First-principles data

Formula	Symmetry	Case	Method	Remark	Result
a-InGaZnO (In:Ga:Zn = 3:1:1)	-	Ga atom (bonded to 4 O; 3.00 Å from the defect) at interstitial H (charge +1; as a hydroxyl; nearest metals Zn at 2.4 Å, Zn at 2.4 Å, In at 2.7 Å, In at 2.9 Å and Ga at 3.0 Å)	HSE06 on r2SCAN geometries	such values missed their lab check; a learned potential made the glass	⁷¹Ga quadrupole coupling C_Q (eQV_zz/h) 22.5 MHz
gaseous Ir(OH)4F2	-	-	r2SCAN-D4//ωB97X-D3(BJ)	strong spin-orbit coupling is left out	energy of the S = 1/2 state relative to the S = 3/2 state 21.3 kJ mol⁻¹
4H-SiC	P63mc	Be on Si's site next to Cl on C's site, 4H polytype, charge +1, on the C site with 4 Si at 1.89 Å and the Si site with 4 C at 1.89 to 1.90 Å	r2SCAN meta-GGA	such values missed their lab check	C 1s ΔBE (initial state, defective minus perfect crystal, 2-atom average at 2.2 Å from the defect center) -0.49 eV; defect-induced change in the 1s binding energy of one carbon atom 2.3 Å from the center of the defect (initial-state model, relative to the perfect crystal) -0.49 eV; Si 2p ΔBE (initial state, defective minus perfect crystal, 2-atom average at 2.8 Å from the defect center) 1.33 eV; defect-induced change in the 2p binding energy of one silicon atom 2.9 Å from the center of the defect (initial-state model, relative to the perfect crystal) 1.38 eV; Si 2p ΔBE (initial state, defective minus perfect crystal, 4-atom average at 3.1 Å from the defect center) 0.15 eV; C 1s ΔBE (initial state, defective minus perfect crystal, 2-atom average at 3.3 Å from the defect center) 0.67 eV
O3≡Ge• dangling bond near the GeO2/Ge(110) interface	-	2.0 angstroms inside the GeO2 (amorphous) from interface 2	TASK	one site in one model; shallow levels aren't counted	stable charge state at the Ge VBM 0.00 e; stable charge state at the Ge CBM -1 e
polar-oriented GaN with Si3N4 overlayers	-	Ga atom (bonded to 3 N at 1.94 to 1.97 Å; 1.9 Å from the defect's centre; 4.0 Å into the GaN from the interface at the N face (000-1) of GaN) at an N vacancy (charge +1; 3.3 Å into the GaN from the interface at the N face (000-1) of GaN) in a stack	PBEsol ΔSCF on HSE06 geometries	atoms' shifts narrowly missed their lab check; one small model of the interface	Ga 2p core-level shift (CLS) referenced to the same atom in the defect-free cell 0.31 eV; initial-state part of the defect-induced Ga 2p BE shift (same atom, with vs. without the defect) 0.72 eV; final-state contribution to the Ga 2p core-level shift relative to the same atom without the defect -0.41 eV
gaseous CrCp2	-	name: bis(cyclopentadienyl)chromium	binary-encounter-Bethe (BEB) theory on G0W0 levels//ωB97X-D3(BJ)	not checked against measurements	electron-impact ionization rate constant (Maxwellian EEDF, Te = 2 eV) 2e-15 m³/s; electron-impact ionization rate constant (Maxwellian EEDF, Te = 3 eV) 1.1e-14 m³/s; electron-impact ionization rate constant (Maxwellian EEDF, Te = 5 eV) 5.2e-14 m³/s; electron-impact ionization rate constant (Maxwellian EEDF, Te = 10 eV) 2.3e-13 m³/s
bare (001) surface of monoclinic HfO2	-	surface Hf atom (bonded to 5 O, and to N of the adsorbate; 0.8 Å below the adsorbate-free surface's top heavy atom) beside reacted SiH(NMe2)3 (split into C4H13N2Si (on Hf and O) and C2H6N (on Hf)), adsorbed at an areal density of 0.95/nm²	r2SCAN on r2SCAN+rVV10 geometries	the surface is metastable, as it has a lower form; other products may be lower	initial-state Bader charge of Hf (no core hole) 2.60 e; Bader charge of Hf with the core hole (hole charge included) 2.70 e
SiO2(101) (α-cristobalite) with 4.9 Si-H per nm²	-	O atom (in OH; bonded to H, and to Si of the surface; accepting an H bond from O) of reacted O3 (split into OH (with H from the slab, on Si) and HO2 (with H from the slab, on Si)), adsorbed at an areal density of 0.61/nm²	r2SCAN ΔSCF on r2SCAN+rVV10 geometries	its lab check passed, but had no case like this; other products may be lower	O 1s binding energy (referenced to the vacuum level of the adsorbate-free surface, calibrated to one measured line) 538.73 eV; EB(O 1s) − EB(substrate O 1s) 1.00 eV; O 1s CLS in the initial-state approximation, relative to the substrate peak 0.42 eV; relaxation contribution to the O 1s chemical shift with respect to the substrate peak 0.58 eV
initially bare Si(111), with adatoms and rest atoms (2×2), after adsorbing 1.3 F per nm²	-	removal of one surface atom as SiF(g), 1.53 nm² cell	RPBE//r2SCAN+rVV10	not checked against measurements; an upper bound	removal energy of the most easily removed site found, with surface species providing any ligands 4.05 eV
H2O* → OH* + H* on Ir(211) precovered with 14.6 F/nm²	-	1.09 nm² of surface per periodic cell	harmonic transition-state theory on r2SCAN+rVV10//rev-vdW-DF2	the same calculation in rev-vdW-DF2 missed its lab check on clean surfaces' barriers; the layer rearranges into a lower form than its reference; the layer rearranges into a higher form than its reference, and a lower one may exist; the layer has a lower arrangement that the search missed; the barrier may be too high, as the path starts above the reactants' lowest state	base-10 logarithm of the per-site reverse rate constant in s⁻¹ at 300 °C and unit coverages 6.3
pristine W(110)	-	F atom (bonded to N; one of 3 alike) of intact adsorbed NF3, adsorbed at an areal density of 0.88/nm²	RPBE ΔSCF on r2SCAN+rVV10 geometries	its lab check passed, but had no case like this; at best metastable, as a reacted form is lower	EB(F 1s) (EF = 0, calibrated to one experimental line) 685.90 eV
non-crystalline In-Zn oxide of metal composition In:Zn = 2:1	-	O atom (neighbours Zn at 2.07 Å (which has 4 O), In at 2.14 Å (6 O), In at 2.18 Å (5 O), In at 2.25 Å (5 O)), pristine, quenched model 3	LAK ΔSCF on r2SCAN geometries	not checked against measurements; a learned potential made the glass	O 1s core-level shift (CLS) from the mean O binding energy in the pristine film 0.36 eV
amorphous Ga-Zn oxide (Ga:Zn = 2:1)	-	O atom (bonded to 3 Ga; 3.63 Å from the defect) at an O vacancy (charge +2; the missing O was bonded to 2 Ga and 1 Zn; nearest metals Zn at 2.2 Å, Ga at 2.9 Å, Ga at 3.4 Å, Ga at 3.4 Å and Zn at 3.4 Å)	LAK on r2SCAN geometries	such values missed their lab check; a learned potential made the glass; includes a lasting rearrangement of the glass	C_Q(¹⁷O) 5.58 MHz
polar Pca2₁ HfO2 containing Gd on 12.5% of cation sites together with compensating O-site vacancies on 3.12% of O sites	-	(111) film, -2% biaxial strain, Hf28Gd4O62 SQS cell, homogeneous polarization switching with polar and spacer layers interchanged	DFT-LDA	the same calculation in r2SCAN+rVV10 missed its lab check; includes an atom's hop to another site; real films switch at far lower fields	intrinsic coercive field from the maximum slope of the switching path, forward 17.5 MV/cm; intrinsic coercive field from the maximum slope of the switching path, backward 3.2 MV/cm
a-InGaZnO4 (low density, 4.75 g/cc)	-	O atom (neighbours Zn at 2.01 Å (which has 4 O), In at 2.07 Å (6 O), In at 2.16 Å (4 O); 3.63 Å from the defect) at an O vacancy holding one H (charge 0; as H on metal; the missing O was bonded to 3 In; nearest metals In at 2.3 Å, In at 2.3 Å, In at 3.0 Å, Zn at 3.2 Å and Ga at 3.2 Å)	LAK on r2SCAN geometries	a learned potential made the glass; this form is never the stable one in HSE06	s-orbital spin population in the atom's PAW sphere 0.008 electrons; atomic p spin population (PAW sphere) 0.089 electrons
ZnSnO3 with an amorphous structure	-	one H2 molecule, guest at the saddle point, in the migration bottleneck of one glass model, centred 1.38 Å from the nearest atom before gas insertion, tightest contact H to Zn 1.87 Å	r2SCAN+rVV10	a learned potential made the glass; bonds of the glass change; for the intact gas, which may also react with the glass; the gas reacts beyond the saddle; the energy may include a settling of the glass	maximum guest harmonic frequency in the frozen-host approximation 4020 cm-1; 2nd highest harmonic frequency of the guest (host atoms fixed) 950 cm-1; 3rd highest harmonic eigenfrequency of the guest with the glass immobilised 890 cm-1; rigid-host harmonic frequency ω of guest mode 4 (in descending order of frequency) 700 cm-1; rigid-host harmonic frequency ω of guest mode 5 (in descending order of frequency) 360 cm-1